Compound, Symmetry, System, Method, Remark, Formation enthalpy [eV], expt.
Hf2ZrTiO8, Pm, "neutral O vacancy (next to 2 Hf and 1 Zr), 24-atom cell, from the pure elements", DFT (PBE), -, 5.90, -
titanium carbide, P63/mmc, "neutral carbon vacancy, C-rich environment, 32 atoms per supercell", DFT (PBEsol), -, 1.68, -
Mg14MoGa, Amm2, "neutral magnesium vacancy (site 4 of 7), vs. pure elements, 32 atoms/cell", r2SCAN meta-GGA, doubtful: it includes the strain energy of another functional's geometry, 0.87, -
Al4HfZrC5, R3m, "neutral carbon vacancy (site 1 of 5), vs. pure elements, 33 atoms/cell", PET-OMAD-S (machine-learned potential), -, 1.07, -
NiAl7, P-1, "neutral nitrogen at an interstitial site, Ni-rich environment, 32 atoms per supercell", DFT (PBEsol), -, -0.94, -
TiNbRu4Al2, R-3m, "neutral titanium vacancy, vs. pure elements, 32 atoms/cell", r²SCAN+D3(BJ), -, 5.63, -
SnSi2C3, Imm2, "neutral carbon-on-silicon antisite, vs. pure elements, 30 atoms/cell", DFT (PBE), -, 3.90, -
Ag, Fm-3m, "neutral Ag vacancy, 27-atom cell, from the pure elements", SCC-DFTB (tight binding), -, 1.35, Ag (Fm-3m): vacancy formation energy 25 kcal/mol (average of experimental values)
Sb4AsTe4Br, -, "neutral tellurium vacancy (site 2 of 4) in a sheet, vs. pure elements, 20 atoms/cell", DFT (PBE), doubtful: it includes the strain energy of another functional's geometry, 1.15, -
AlPS2Se2, P-4, "neutral P vacancy, 24-atom cell, from the pure elements", PBEsol+D3, doubtful: it includes the strain energy of another functional's geometry, 3.88, -
Fe2Co3, I4/mmm, "neutral cobalt vacancy (8-fold site), Fe-rich environment, 25 atoms per supercell", DFT (PBE), -, 1.58, -
rock-salt HfN, Fm-3m, "neutral N vacancy, 32-atom cell, N-rich", DFT (PBE), -, 3.06, -
ordered Mg0.5Zn0.5O, R-3m, "neutral lithium at an interstitial site, vs. pure elements, 28 atoms/cell", MACE-MPA-0+D3(BJ) (machine-learned potential), -, 1.48, -
octalithium plumbate, R-3, "neutral native lithium interstitial, vs. pure elements, 30 atoms/cell", DFT-LDA, doubtful: it includes the strain energy of another functional's geometry, -0.23, -
CSi7, P1, "neutral Si-on-C antisite, under -0.75% of biaxial strain in the (001) plane (on the ordered crystal's own axes), 32-atom cell, C-rich", r2SCAN meta-GGA, doubtful: it includes the strain energy of another functional's geometry, -0.85, -
ordered Cd0.5Zn0.5O, P-4m2, "neutral zinc vacancy, vs. pure elements, 32 atoms/cell", DFT (PBE), -, 5.33, -
ordered MoS1.5Se0.5, P-3m1, "neutral native selenium interstitial, vs. pure elements, 36 atoms/cell", PBE+D3(BJ), -, 2.24, -
WSTe, P-6m2, "neutral tellurium vacancy, vs. pure elements, 24 atoms/cell", DFT-LDA, doubtful: it includes the strain energy of another functional's geometry, 1.97, -
defect chalcopyrite cadmium indium telluride, -, "neutral native cadmium interstitial, vs. pure elements, 35 atoms/cell", DFT (PBEsol), doubtful, 1.00, -
calcite-type zinc carbonate, -, "neutral zinc vacancy, vs. pure elements, 40 atoms/cell", DFT (PBEsol), -, 5.36, -
Si3GeSn2, P3m1, "neutral Ge interstitial, 24-atom cell, from the pure elements", DFT (PBEsol), -, 2.19, -
Zr2GeSiS2, P-4m2, "neutral native germanium interstitial, vs. pure elements, 24 atoms/cell", DFT (PBE), doubtful: it includes the strain energy of another functional's geometry, 6.90, -
GaAl4P5, Cm, "neutral P vacancy (site 2 of 5), 30-atom cell, from the pure elements", DFT (PBE), doubtful, 3.56, -
NbReSi, P31m, "neutral Re vacancy, 27-atom cell, from the pure elements", optB88-vdW, doubtful: it includes the strain energy of another functional's geometry, 0.19, -